Compound	Symmetry	System	Functional	Paramagnet's gap by DMFT [eV]	Mass enhancement by DMFT	Electronic heat capacity coefficient γ by DMFT, per formula unit [mJ/(mol K²)]	Paramagnet's largest lasting local moment along one axis by DMFT [μB]	Largest instantaneous local moment along one axis by DMFT [μB]
rhombohedral Sc₄Ni₃Sn₄	R3	double counting: fixed, kelvin: 600	PBEsol+DMFT at 600 K with a fixed double counting, paramagnetic	0.0	1.07	18.3	0.00	0.98